First-principles data

SrHfCu10 [P6/mmm], -1.5% biaxial strain in the (10-10) plane by DFT (PBEsol) (remark: doubtful) → mean in-plane stress, positive in tension -3.425 GPa
tetragonal AgAu2N [No. 123], (001)-plane biaxial strain: +1%, cell clamped out of plane by DFT (PBE) → mean in-plane stress, positive in tension 2.437 GPa
monoclinic GeN4Si2 [No. 6], under biaxial strain of -3.6% in the (100) plane by DFT-LDA → mean in-plane stress, positive in tension -16.70 GPa
monoclinic Ge3N8Si3 [No. 6], under biaxial strain of -2.4% in the (001) plane by DFT (PBE) → mean in-plane stress, positive in tension -10.06 GPa